First-principles data

Within GGA-PBEsol, ordered Cd0.125Hg0.125Zn0.75S [No. 156] (+2.25% shear strain between [11-20] and [1-100]) is found to have a hole effective mass (harmonic mean over directions) of 0.476 m_0, a strain energy of 0.876 meV/atom and a τ of 0.604 GPa.